Calculated properties

hydrogen interstitial close to the amorphous Al2O3/amorphous InGaZnO4 interface, amorphous InGaZnO4 layer, 4.5 Å away from interface 1, bonded to 1 oxygen when the charge is +1 and to 1 gallium when it is -1 by TASK (remark: one site in one model; a metastable level in HSE06; the H stays a proton, with its electrons on the stack's own atoms; the same calculation in HSE06 missed its lab check) → thermodynamic charge-state transition energy (0/-1) measured from the valence band top of amorphous InGaZnO4 1.29 eV
an O vacancy near the interface of amorphous SiO2 on amorphous InGaZnO4 (model 2), 3.0 Å into the amorphous SiO2 from interface 2, at a site bonded to 2 Si by HSE06 (remark: one site in one model; one charge is only metastable; this method missed its lab check) → thermodynamic charge-state transition energy (+2/+1) measured from the valence band top of amorphous InGaZnO4 3.66 eV, (+2/+1) charge transition level below the CBM of amorphous InGaZnO4 -1.04 eV, thermodynamic charge-state transition energy (+2/+1) measured from the valence band top of amorphous SiO2 4.55 eV, (+2/+1) charge transition level below the CBM of amorphous SiO2 2.92 eV